Within EAM (force field), NiPtCu6 (space group Fm-3m, No. 225) is found to have a bulk elastic modulus of 153 GPa.

HfZrSi2O8 (space group C222, No. 21) (+1% [100] uniaxial strain) was studied in r2SCAN, where its V/N equals 11.4 Å³ per atom.

Within LAK, Ti2PtZn (space group P4mm, No. 99) is found to have a DOS within ~0.2 eV of EF of 0.510 states/eV per atom and an average Fermi velocity of 3.788 10⁵ m/s.

Within GFN1-xTB (tight binding), WMoSe4 (space group P-6m2) (+1% biaxial strain in the (0001) plane) (remark: doubtful: it relaxed to a cell whose proportions differ from the given one's by over 8%; without LO-TO splitting) is found to have a top zone-centre optical mode of 300 cm-1.

Hf2TiS3Se3 (space group Cm, No. 8) ((001) biaxial strain, ε = -1.5%) was studied in r2SCAN+D3(BJ), where its strain energy per atom equals 5.717 meV atom⁻¹ and its avg. in-plane stress (+ = tension) equals -2.608 GPa.

ordered AlP0.75As0.25 (space group R3m, No. 160) ([0001]–[11-20] shear strain: +3%) was studied in PBE, where its mean nearest-neighbour distance equals 2.392 angstrom, its shortest Al–X distance (X in the first shell) equals 2.384 angstrom and its maximum distance from Al to its first-shell neighbors equals 2.475 angstrom.

Within PBEsol, ordered Hg0.5Mg0.5S (space group P63mc, No. 186) is found to have a lowest ω_opt(Γ) (< 0 if imaginary) of 22.24 cm-1.

Within LDA, Ga3PAs2 (space group Imm2, No. 44) is found to have a bulk elastic modulus of 80 GPa.

Within PBE0@PBE, Ga4TeSe2S (space group P3m1, No. 156) (P3m1 chemical order, 25% hetero-pairs) is found to have a calculated band-gap energy of 1.87 eV.

Within PBEsol, InBN2 (space group P3m1, No. 156) (remark: without LO-TO splitting) is found to have a top zone-centre optical mode of 1136 cm-1.

Within PET-OMat-S (machine-learned potential), NaGaP2S7 (space group C2, No. 5) is found to have a V/N of 25.4 Å³ per atom.

lithium aluminum oxide (space group C2/m, No. 12) (keeping the LiCrO2 lattice) was studied in PBEsol, where its calculated band-gap energy equals 5.71 eV.